Relaxed structures from a DFT study of F on S's site at the intrinsic stacking fault on (111) in ZnS (F-43m)

They can include metastable forms and reference structures, such as a clean host or a free molecule. Learned potentials proposed many of the starting structures, and made any amorphous part.

A guest at one site (FS95Zn96, charge +1), relaxed in r2SCAN:
192
Lattice="11.4345 -6.6017 0 0 13.2034 0 0 0 24.9151" pbc="T T T"
S 9.532 -3.305 2.332
S 3.809 -0.002 2.336
S 7.623 -0.003 2.323
S 1.903 3.299 2.336
S 5.707 3.294 2.334
S 9.526 3.301 2.328
S -0.001 6.606 2.328
S 3.81 6.603 2.323
S 7.622 6.598 2.328
S 1.904 9.907 2.332
S 5.722 9.899 2.328
S -0.001 13.202 2.335
Zn 1.903 -1.099 3.112
Zn 5.719 -1.104 3.095
Zn 9.529 -1.102 3.093
Zn 0.001 2.197 3.112
Zn 3.802 2.194 3.118
Zn 7.619 2.197 3.091
Zn 11.432 2.205 3.102
Zn 1.904 5.503 3.095
Zn 5.713 5.498 3.091
Zn 9.527 5.5 3.102
Zn 3.811 8.803 3.093
Zn 7.626 8.797 3.102
S 5.716 -1.106 5.437
S 9.526 -1.104 5.433
S 7.613 2.193 5.432
S 11.428 2.206 5.447
S 1.901 5.503 5.436
S 5.706 5.496 5.432
S 9.523 5.497 5.449
S 3.807 8.8 5.433
S 7.625 8.792 5.447
S 11.429 -4.408 5.461
S 3.786 2.185 5.469
S 1.898 12.101 5.461
Zn 7.622 -2.206 6.202
Zn 11.431 -2.197 6.202
Zn 5.711 1.094 6.203
Zn 9.521 1.096 6.196
Zn 3.803 4.398 6.203
Zn 7.609 4.392 6.192
Zn 11.425 4.403 6.223
Zn 1.901 7.703 6.202
Zn 5.71 7.696 6.196
Zn 9.526 7.692 6.223
Zn 3.813 10.997 6.202
Zn 1.881 1.085 6.257
S 7.622 -2.209 8.546
S 5.709 1.093 8.548
S 9.519 1.087 8.538
S -0.001 4.404 8.547
S 3.801 4.396 8.548
S 7.603 4.389 8.533
S 1.898 7.704 8.546
S 5.702 7.699 8.538
S 3.814 11 8.547
S 1.849 1.067 8.641
S 11.418 4.387 8.59
S 9.509 7.694 8.59
Zn 9.53 -3.288 9.318
Zn 3.81 -0.007 9.306
Zn 7.617 -0.011 9.319
Zn 11.429 0.004 9.32
Zn 1.9 3.302 9.306
Zn 5.704 3.292 9.321
Zn 9.492 3.277 9.306
Zn 3.8 6.601 9.319
Zn 7.585 6.581 9.306
Zn 11.361 6.558 9.343
Zn 1.918 9.897 9.318
Zn 5.719 9.895 9.32
F 11.068 6.389 11.532
S 9.498 3.308 11.646
S 7.614 6.57 11.646
S 9.582 -3.359 11.66
S 5.729 -3.297 11.663
S 3.846 -0.021 11.661
S 7.656 -0.025 11.662
S 1.905 3.34 11.661
S 5.698 3.289 11.665
S 0.009 6.609 11.663
S 3.807 6.642 11.662
S 1.883 9.977 11.66
Zn 11.372 4.404 12.402
Zn 9.501 7.645 12.402
Zn 7.655 -2.234 12.452
Zn 11.428 -2.177 12.485
Zn 5.778 1.088 12.459
Zn 9.544 1.103 12.456
Zn 7.593 4.383 12.46
Zn 3.832 4.459 12.459
Zn 1.893 7.745 12.452
Zn 5.728 7.713 12.456
Zn 3.829 10.984 12.485
Zn 2.333 1.346 12.622
S 9.57 -5.516 14.723
S 0.009 11.045 14.723
S 3.831 -2.194 14.802
S 7.647 -2.202 14.782
S 1.935 1.117 14.829
S 5.74 1.105 14.789
S 9.548 1.115 14.784
S 0.016 4.414 14.802
S 3.827 4.417 14.789
S 7.631 4.405 14.784
S 1.917 7.723 14.782
S 5.74 7.71 14.784
Zn 5.743 -3.298 15.582
Zn 9.548 -3.309 15.56
Zn 0.001 0 15.582
Zn 3.859 -0.006 15.609
Zn 7.65 0.001 15.576
Zn 1.925 3.344 15.609
Zn 5.73 3.307 15.583
Zn 9.545 3.319 15.559
Zn 0.016 6.622 15.582
Zn 3.827 6.624 15.576
Zn 7.647 6.606 15.559
Zn 1.909 9.922 15.56
S 5.732 -3.293 17.905
S 9.543 -3.306 17.886
S 0.018 0.01 17.894
S 3.831 0.008 17.921
S 7.641 0.004 17.9
S 1.923 3.312 17.921
S 5.733 3.309 17.904
S 9.548 3.313 17.885
S 0.015 6.609 17.905
S 3.825 6.614 17.9
S 7.644 6.611 17.885
S 1.909 9.916 17.886
Zn 7.636 -4.397 18.686
Zn 1.921 -1.096 18.692
Zn 5.74 -1.096 18.697
Zn 9.545 -1.103 18.681
Zn 0.012 2.21 18.692
Zn 3.832 2.212 18.701
Zn 7.644 2.208 18.68
Zn 1.922 5.518 18.697
Zn 5.735 5.514 18.68
Zn 9.542 5.508 18.684
Zn 0.011 8.811 18.686
Zn 3.818 8.816 18.681
S 7.634 -4.398 21.013
S 1.914 -1.095 21.018
S 5.73 -1.096 21.022
S 9.54 -1.1 21.011
S 0.009 2.204 21.018
S 3.823 2.206 21.025
S 7.635 2.205 21.009
S 1.916 5.509 21.022
S 5.728 5.508 21.009
S 9.538 5.506 21.011
S 0.008 8.809 21.013
S 3.818 8.811 21.011
Zn 9.537 -5.499 21.798
Zn 3.821 -2.195 21.8
Zn 7.636 -2.199 21.798
Zn 1.915 1.105 21.802
Zn 5.731 1.106 21.8
Zn 9.538 1.102 21.792
Zn 0.01 4.405 21.8
Zn 3.823 4.409 21.8
Zn 7.631 4.405 21.795
Zn 1.914 7.711 21.798
Zn 5.724 7.708 21.792
Zn 0.007 11.008 21.798
S 9.534 -5.502 24.131
S 3.817 -2.198 24.133
S 7.631 -2.202 24.13
S 1.91 1.102 24.135
S 5.722 1.101 24.132
S 9.533 1.102 24.125
S 0.006 4.403 24.133
S 3.815 4.404 24.132
S 7.624 4.401 24.129
S 1.909 7.708 24.13
S 5.722 7.704 24.125
S 0.003 11.006 24.131
Zn 5.724 -3.301 24.905
Zn 9.536 -3.302 24.909
Zn 0.004 0.002 24.911
Zn 3.815 0.002 24.911
Zn 7.629 0 24.902
Zn 1.91 3.302 24.911
Zn 5.718 3.301 24.91
Zn 9.531 3.302 24.904
Zn 0.004 6.606 24.905
Zn 3.815 6.606 24.902
Zn 7.626 6.602 24.904
Zn 1.909 9.908 24.909

A guest at one site (FS95Zn96, charge +1), relaxed in r2SCAN:
192
Lattice="11.4345 -6.6017 0 0 13.2034 0 0 0 24.9151" pbc="T T T"
S 9.532 -3.313 2.331
S 3.812 -0.01 2.327
S 7.625 -0.008 2.321
S 1.903 3.289 2.331
S 5.71 3.288 2.329
S 9.528 3.296 2.325
S 0 6.596 2.321
S 3.81 6.594 2.321
S 7.623 6.592 2.327
S 1.907 9.898 2.325
S 5.725 9.89 2.329
S 0 13.195 2.331
Zn 5.721 -1.11 3.091
Zn 9.531 -1.109 3.09
Zn 0 2.188 3.109
Zn 3.805 2.187 3.108
Zn 7.622 2.192 3.089
Zn 1.905 5.493 3.09
Zn 5.714 5.491 3.091
Zn 9.529 5.494 3.102
Zn 0 8.797 3.092
Zn 3.814 8.794 3.089
Zn 7.63 8.788 3.108
Zn 1.906 12.096 3.102
S 5.723 -1.115 5.431
S 9.53 -1.113 5.43
S 7.621 2.188 5.43
S 1.906 5.488 5.43
S 5.713 5.487 5.431
S 9.53 5.489 5.447
S 0.001 8.793 5.434
S 3.815 8.789 5.43
S 1.906 12.09 5.447
S 0.001 2.184 5.457
S 3.796 2.177 5.455
S 7.64 8.778 5.456
Zn 7.627 -2.216 6.197
Zn 1.892 1.076 6.241
Zn 5.718 1.086 6.196
Zn 9.528 1.088 6.192
Zn 0.001 4.393 6.198
Zn 3.809 4.386 6.197
Zn 7.617 4.386 6.194
Zn 1.907 7.689 6.192
Zn 5.718 7.688 6.196
Zn 9.544 7.677 6.242
Zn 0.001 10.989 6.208
Zn 3.819 10.988 6.193
S 7.628 -2.219 8.542
S 5.721 1.087 8.54
S 9.527 1.08 8.534
S 0 4.391 8.544
S 3.808 4.382 8.542
S 7.614 4.387 8.537
S 1.909 7.682 8.534
S 5.715 7.689 8.54
S 3.822 10.989 8.537
S 1.875 1.061 8.612
S 9.561 7.663 8.613
S 0.001 10.96 8.561
Zn 9.533 -3.314 9.296
Zn 3.822 -0.015 9.292
Zn 7.626 -0.017 9.309
Zn 1.903 3.287 9.296
Zn 5.713 3.286 9.315
Zn 9.508 3.273 9.302
Zn 0.001 6.595 9.314
Zn 3.81 6.585 9.309
Zn 7.615 6.586 9.292
Zn 1.928 9.874 9.302
Zn 5.722 9.887 9.315
Zn 0.002 13.115 9.384
F 0.006 12.852 11.424
S 3.838 -0.03 11.648
S 9.52 3.325 11.643
S 7.597 6.572 11.649
S 1.916 9.925 11.643
S 5.732 -3.304 11.662
S 9.55 -3.286 11.654
S 7.642 0.01 11.655
S 1.885 3.314 11.654
S 5.704 3.298 11.662
S 0 6.605 11.658
S 3.793 6.611 11.655
Zn 0.001 11.024 12.348
Zn 9.545 1.12 12.45
Zn 1.891 7.721 12.45
Zn 7.617 -2.173 12.454
Zn 5.751 1.1 12.453
Zn 0.001 4.431 12.494
Zn 3.817 4.427 12.454
Zn 7.61 4.373 12.47
Zn 5.684 7.702 12.453
Zn 3.826 10.975 12.47
Zn 2.244 1.276 12.568
Zn 9.187 7.881 12.571
S 0 11.044 14.691
S 9.526 -5.492 14.803
S 3.816 -2.194 14.79
S 7.625 -2.19 14.785
S 1.909 1.11 14.801
S 5.719 1.108 14.783
S 9.534 1.118 14.78
S 0 4.414 14.808
S 3.81 4.411 14.785
S 7.619 4.408 14.79
S 1.901 7.72 14.78
S 5.716 7.71 14.783
Zn 9.544 3.323 15.548
Zn 1.891 9.925 15.548
Zn 5.722 -3.295 15.581
Zn 9.525 -3.27 15.599
Zn 3.835 -0.005 15.593
Zn 7.631 0.015 15.575
Zn 1.91 3.331 15.599
Zn 5.713 3.307 15.581
Zn 0 6.626 15.582
Zn 3.804 6.617 15.575
Zn 7.599 6.596 15.594
Zn 0.001 13.187 15.567
S 5.716 -3.293 17.902
S 9.526 -3.295 17.913
S 0 0.009 17.883
S 3.813 0.008 17.908
S 7.626 0.009 17.899
S 1.909 3.307 17.912
S 5.719 3.309 17.902
S 9.539 3.315 17.877
S 0 6.61 17.904
S 3.809 6.611 17.899
S 7.622 6.609 17.909
S 1.896 9.916 17.877
Zn 7.617 -4.394 18.696
Zn 1.905 -1.097 18.684
Zn 5.724 -1.093 18.691
Zn 9.529 -1.089 18.693
Zn 0 2.207 18.69
Zn 3.818 2.208 18.696
Zn 7.633 2.213 18.677
Zn 1.906 5.512 18.692
Zn 5.711 5.509 18.691
Zn 9.53 5.505 18.684
Zn 0 8.813 18.683
Zn 3.802 8.815 18.677
S 7.622 -4.399 21.02
S 1.905 -1.098 21.01
S 5.72 -1.097 21.016
S 9.53 -1.098 21.018
S 0 2.2 21.015
S 3.813 2.202 21.02
S 7.627 2.206 21.006
S 1.905 5.504 21.018
S 5.715 5.504 21.016
S 9.53 5.504 21.01
S 0 8.807 21.009
S 3.808 8.808 21.006
Zn 9.528 -5.501 21.798
Zn 3.812 -2.198 21.795
Zn 7.624 -2.199 21.8
Zn 1.907 1.101 21.798
Zn 5.723 1.104 21.795
Zn 9.53 1.105 21.794
Zn 0 4.401 21.798
Zn 3.811 4.403 21.8
Zn 7.623 4.404 21.795
Zn 1.905 7.706 21.794
Zn 5.712 7.706 21.795
Zn 0 11.005 21.796
S 7.626 -2.205 24.131
S 1.906 1.095 24.13
S 5.719 1.097 24.126
S 9.53 1.1 24.125
S 0 4.397 24.13
S 3.81 4.397 24.131
S 7.621 4.398 24.127
S 1.906 7.702 24.125
S 5.716 7.699 24.126
S 9.529 7.697 24.13
S 0 11.001 24.127
S 3.814 11 24.127
Zn 9.53 -3.307 24.908
Zn 3.813 -0.004 24.905
Zn 7.625 -0.003 24.9
Zn 1.905 3.295 24.908
Zn 5.715 3.296 24.906
Zn 9.529 3.3 24.903
Zn 0 6.599 24.9
Zn 3.81 6.599 24.9
Zn 7.622 6.598 24.905
Zn 1.907 9.901 24.903
Zn 5.72 9.898 24.906
Zn 0 13.2 24.908

A guest at one site (FS95Zn96, charge +1), relaxed in r2SCAN:
192
Lattice="11.4345 -6.6017 0 0 13.2034 0 0 0 24.9151" pbc="T T T"
S 5.722 -3.304 2.325
S 9.533 -3.303 2.33
S 0.003 -0.002 2.33
S 3.815 -0.003 2.325
S 7.628 -0.001 2.323
S 1.908 3.298 2.328
S 5.721 3.299 2.324
S 9.532 3.301 2.328
S 0.004 6.599 2.324
S 3.815 6.598 2.323
S 7.626 6.599 2.33
S 1.91 9.901 2.325
Zn 7.626 -4.403 3.094
Zn 1.91 -1.103 3.092
Zn 5.723 -1.102 3.089
Zn 9.532 -1.1 3.094
Zn 0.003 2.198 3.097
Zn 3.816 2.199 3.088
Zn 7.627 2.198 3.092
Zn 1.91 5.499 3.092
Zn 5.719 5.498 3.094
Zn 9.532 5.5 3.097
Zn 0.004 8.799 3.088
Zn 3.816 8.798 3.089
S 7.624 -4.402 5.441
S 1.911 -1.103 5.44
S 5.724 -1.102 5.43
S 9.534 -1.1 5.437
S 0.005 2.197 5.447
S 3.824 2.201 5.433
S 7.629 2.197 5.434
S 1.911 5.498 5.434
S 5.72 5.497 5.437
S 9.535 5.499 5.447
S 0.006 8.791 5.433
S 3.816 8.797 5.43
Zn 9.523 -5.498 6.19
Zn 3.824 -2.208 6.192
Zn 7.628 -2.197 6.202
Zn 1.927 1.104 6.183
Zn 5.726 1.095 6.202
Zn 9.531 1.099 6.207
Zn 0.005 4.405 6.199
Zn 3.814 4.4 6.207
Zn 7.622 4.394 6.199
Zn 1.915 7.697 6.202
Zn 5.717 7.696 6.202
Zn 0.007 10.983 6.183
S 3.832 -2.212 8.533
S 7.629 -2.199 8.546
S 5.725 1.096 8.543
S 0.005 4.409 8.544
S 7.619 4.392 8.544
S 1.913 7.698 8.543
S 5.718 7.696 8.546
S 9.524 -5.499 8.572
S 1.943 1.107 8.556
S 9.535 1.107 8.551
S 3.809 4.392 8.551
S 0.012 10.967 8.556
Zn 0.025 -0.015 8.948
Zn 5.732 -3.309 9.328
Zn 9.537 -3.275 9.309
Zn 3.849 -0.031 9.327
Zn 7.631 0.004 9.328
Zn 1.899 3.321 9.34
Zn 5.712 3.291 9.33
Zn 9.507 3.296 9.34
Zn 0.006 6.611 9.33
Zn 3.812 6.592 9.328
Zn 7.605 6.581 9.309
Zn 1.951 9.886 9.327
S 5.743 -3.316 11.667
S 9.547 -3.281 11.657
S 3.809 -0.027 11.659
S 7.638 0.033 11.667
S 1.863 3.217 11.674
S 5.717 3.299 11.668
S 9.58 3.379 11.674
S 0.002 6.603 11.668
S 3.79 6.572 11.667
S 7.615 6.576 11.657
S 1.928 9.918 11.659
F 0.335 -0.194 11.896
Zn 3.845 -2.22 12.463
Zn 7.62 -2.158 12.458
Zn 1.897 1.01 12.461
Zn 5.709 1.1 12.459
Zn 9.552 1.145 12.456
Zn 0.024 4.414 12.483
Zn 3.784 4.358 12.456
Zn 7.624 4.373 12.483
Zn 1.901 7.709 12.459
Zn 5.679 7.683 12.458
Zn 0.074 11.055 12.462
Zn 9.184 -5.303 12.606
S 9.526 -5.5 14.827
S 3.818 -2.204 14.789
S 7.625 -2.196 14.787
S 1.892 1.088 14.777
S 5.711 1.098 14.788
S 9.531 1.112 14.785
S 0 4.406 14.802
S 3.803 4.394 14.785
S 7.618 4.399 14.802
S 1.904 7.708 14.788
S 5.715 7.698 14.787
S 0.004 11.021 14.777
Zn 5.72 -3.303 15.581
Zn 9.528 -3.273 15.604
Zn 0.021 -0.012 15.598
Zn 3.811 -0.006 15.577
Zn 7.623 0.01 15.575
Zn 1.903 3.295 15.578
Zn 5.706 3.295 15.582
Zn 9.532 3.306 15.578
Zn -0.001 6.614 15.582
Zn 3.803 6.596 15.575
Zn 7.598 6.588 15.604
Zn 1.911 9.906 15.577
S 11.429 -6.598 17.912
S 5.717 -3.301 17.904
S 9.526 -3.297 17.918
S 3.807 0 17.9
S 7.622 0.003 17.9
S 11.433 0.002 17.906
S 1.905 3.296 17.902
S 5.715 3.301 17.906
S 9.532 3.304 17.902
S 3.808 6.601 17.9
S 7.618 6.602 17.918
S 1.903 9.906 17.9
Zn 7.617 -4.398 18.697
Zn 1.906 -1.1 18.69
Zn 5.716 -1.098 18.684
Zn 9.526 -1.092 18.693
Zn 0.001 2.205 18.696
Zn 3.811 2.199 18.69
Zn 7.624 2.203 18.685
Zn 1.904 5.499 18.685
Zn 5.709 5.499 18.693
Zn 9.525 5.498 18.696
Zn 0.001 8.803 18.69
Zn 3.809 8.802 18.684
S 7.622 -4.401 21.023
S 1.906 -1.1 21.018
S 5.718 -1.1 21.014
S 9.528 -1.098 21.02
S 0 2.201 21.022
S 3.811 2.199 21.017
S 7.624 2.202 21.015
S 1.905 5.5 21.015
S 5.715 5.5 21.02
S 9.529 5.501 21.022
S 0.001 8.803 21.017
S 3.811 8.802 21.014
Zn 9.528 -5.501 21.801
Zn 3.813 -2.201 21.794
Zn 7.622 -2.199 21.797
Zn 1.906 1.099 21.798
Zn 5.719 1.1 21.794
Zn 9.529 1.103 21.797
Zn 0 4.402 21.797
Zn 3.809 4.399 21.797
Zn 7.622 4.4 21.797
Zn 1.907 7.701 21.794
Zn 5.715 7.701 21.797
Zn 0.001 11.003 21.798
S 9.53 -5.502 24.134
S 3.814 -2.202 24.127
S 7.625 -2.201 24.13
S 1.907 1.098 24.131
S 5.719 1.099 24.127
S 9.531 1.101 24.13
S 0.001 4.4 24.131
S 3.811 4.399 24.13
S 7.624 4.4 24.131
S 1.908 7.701 24.127
S 5.719 7.7 24.13
S 0.002 11.003 24.131
Zn 5.72 -3.302 24.901
Zn 9.531 -3.301 24.905
Zn 0.002 -0.001 24.905
Zn 3.814 -0.002 24.901
Zn 7.625 0 24.9
Zn 1.906 3.299 24.904
Zn 5.718 3.299 24.901
Zn 9.531 3.301 24.904
Zn 0.002 6.601 24.901
Zn 3.813 6.599 24.9
Zn 7.624 6.6 24.905
Zn 1.909 9.901 24.901

A guest at one site (FS95Zn96, charge +1), relaxed in r2SCAN:
192
Lattice="11.4345 -6.6017 0 0 13.2034 0 0 0 24.9151" pbc="T T T"
S 5.718 -3.301 2.32
S 9.53 -3.301 2.32
S 0 0 2.321
S 3.812 0 2.321
S 7.623 0 2.32
S 1.906 3.301 2.321
S 5.717 3.301 2.32
S 9.529 3.301 2.32
S 0 6.602 2.32
S 3.812 6.602 2.32
S 7.623 6.602 2.32
S 1.906 9.903 2.32
Zn 7.623 -4.401 3.091
Zn 1.906 -1.1 3.093
Zn 5.718 -1.101 3.091
Zn 9.529 -1.1 3.091
Zn 0.001 2.2 3.093
Zn 3.811 2.2 3.093
Zn 7.624 2.201 3.091
Zn 1.906 5.502 3.091
Zn 5.718 5.502 3.091
Zn 9.529 5.501 3.091
Zn 0.001 8.802 3.091
Zn 3.812 8.802 3.091
S 7.621 -4.399 5.43
S 1.906 -1.099 5.435
S 5.717 -1.1 5.429
S 9.526 -1.099 5.43
S 0.001 2.2 5.435
S 3.811 2.2 5.435
S 7.626 2.202 5.43
S 1.906 5.501 5.429
S 5.72 5.503 5.43
S 9.53 5.502 5.429
S 0.001 8.799 5.43
S 3.812 8.799 5.43
Zn 7.622 -2.2 6.199
Zn 11.432 -2.197 6.192
Zn 1.906 1.1 6.198
Zn 5.722 1.101 6.192
Zn 9.529 1.1 6.201
Zn 3.815 4.405 6.192
Zn 7.625 4.402 6.199
Zn 11.433 4.397 6.192
Zn 1.906 7.7 6.199
Zn 5.718 7.702 6.201
Zn 9.525 7.703 6.192
Zn 3.814 10.999 6.192
S 9.52 -5.497 8.536
S 7.618 -2.198 8.542
S 11.426 -2.195 8.536
S 5.727 1.105 8.536
S 9.529 1.1 8.544
S 3.821 4.407 8.536
S 7.629 4.404 8.542
S 1.906 7.696 8.542
S 5.718 7.702 8.544
S 0 10.993 8.536
S 3.813 10.992 8.536
S 1.906 1.1 8.562
Zn 9.522 -3.297 9.308
Zn 3.839 -0.016 9.277
Zn 7.628 0 9.32
Zn 11.433 0.004 9.32
Zn 1.906 3.333 9.277
Zn 5.725 3.305 9.308
Zn 9.527 3.297 9.32
Zn 3.814 6.605 9.32
Zn 7.619 6.602 9.32
Zn 11.408 6.586 9.277
Zn 1.906 9.895 9.308
Zn 5.72 9.899 9.32
S 9.515 -3.293 11.655
S 3.846 -0.02 11.656
S 7.62 0.006 11.667
S 11.432 -0.006 11.667
S 1.906 3.34 11.656
S 5.731 3.309 11.655
S 9.536 3.301 11.667
S 3.815 6.596 11.667
S 7.627 6.608 11.667
S 11.401 6.582 11.656
S 1.906 9.887 11.655
S 5.711 9.903 11.667
Zn 1.906 1.1 11.901
Zn 9.51 -5.474 12.448
Zn 7.61 -2.193 12.448
Zn 11.402 -2.197 12.448
Zn 5.737 1.128 12.448
Zn 3.845 4.404 12.448
Zn 7.637 4.409 12.448
Zn 1.906 7.687 12.448
Zn 0.014 10.973 12.448
Zn 3.798 10.973 12.448
Zn 9.529 1.1 12.451
Zn 5.718 7.702 12.451
S 9.596 -5.488 14.784
S 7.611 -2.193 14.785
S 3.767 -2.149 14.784
S 5.651 1.113 14.784
S 9.529 1.1 14.79
S 0.023 4.337 14.784
S 3.79 4.337 14.784
S 7.636 4.408 14.785
S 1.906 7.688 14.785
S 5.718 7.702 14.79
S 0.045 11.054 14.784
F 1.906 1.1 15.205
Zn 5.693 -3.284 15.566
Zn 9.51 -3.29 15.583
Zn 0.032 0.018 15.619
Zn 3.779 0.019 15.619
Zn 7.597 0.013 15.566
Zn 1.906 3.264 15.619
Zn 5.737 3.312 15.583
Zn 9.553 3.317 15.566
Zn 0.002 6.573 15.566
Zn 3.81 6.573 15.566
Zn 7.65 6.615 15.566
Zn 1.906 9.881 15.583
S 9.523 -3.297 17.904
S 0.024 0.014 17.913
S 3.788 0.014 17.913
S 7.614 0.008 17.892
S 11.433 -0.012 17.892
S 1.906 3.273 17.913
S 5.724 3.305 17.904
S 9.54 3.305 17.892
S 3.814 6.59 17.892
S 7.633 6.609 17.892
S 1.906 9.895 17.904
S 5.706 9.907 17.892
Zn 7.613 -4.396 18.684
Zn 11.418 -4.391 18.711
Zn 5.715 -1.099 18.679
Zn 9.52 -1.094 18.684
Zn 3.829 2.21 18.711
Zn 7.633 2.206 18.684
Zn 1.906 5.498 18.679
Zn 5.727 5.507 18.684
Zn 9.532 5.503 18.679
Zn 0 8.791 18.684
Zn 3.812 8.791 18.684
Zn 1.906 12.083 18.711
S 7.62 -4.399 21.009
S 11.432 -4.4 21.026
S 5.713 -1.098 21.005
S 9.526 -1.098 21.009
S 3.814 2.202 21.026
S 7.627 2.202 21.009
S 1.906 5.497 21.005
S 5.721 5.503 21.009
S 9.533 5.504 21.005
S 0 8.799 21.009
S 3.812 8.799 21.009
S 1.906 12.1 21.026
Zn 7.62 -2.199 21.792
Zn 11.432 -2.194 21.797
Zn 1.906 1.1 21.802
Zn 5.724 1.1 21.797
Zn 9.529 1.1 21.796
Zn 3.815 4.407 21.797
Zn 7.626 4.403 21.792
Zn 11.431 4.396 21.797
Zn 1.906 7.698 21.792
Zn 5.718 7.702 21.796
Zn 9.522 7.702 21.797
Zn 3.816 10.997 21.797
S 9.528 -5.502 24.125
S 3.813 -2.201 24.125
S 7.623 -2.2 24.121
S 1.906 1.1 24.129
S 5.719 1.1 24.125
S 9.529 1.1 24.124
S 0 4.403 24.125
S 3.812 4.403 24.125
S 7.624 4.402 24.121
S 1.906 7.701 24.121
S 5.718 7.702 24.124
S -0.001 11.002 24.125
Zn 5.719 -3.301 24.902
Zn 9.528 -3.3 24.901
Zn -0.001 -0.001 24.902
Zn 3.813 -0.001 24.902
Zn 7.624 -0.001 24.902
Zn 1.906 3.302 24.902
Zn 5.718 3.301 24.901
Zn 9.528 3.3 24.902
Zn 0.001 6.603 24.902
Zn 3.812 6.603 24.902
Zn 7.622 6.601 24.902
Zn 1.906 9.902 24.901
